{"formula": "ZrO2(001) (monoclinic phase, bare surface)", "case": "etch step Br2(g) → Br (on 1 O) + Br (on 2 Zr), with the surface's O-Zr and Zr-O formed, and O-Zr and Zr-O parted (Br2 breaking its Br-Br bond), 1.07 nm² cell", "xc": "r2SCAN+rVV10", "remark": "the saddle covers only a later part of the step; the saddle may be that of another motion; the surface is metastable, as it has a lower form", "Br-Br interatomic distance at the saddle point, a bond the reaction breaks [Å]": 3.36, "lower bound on the barrier's imaginary frequency along the reaction coordinate at the transition state [1/cm]": 69}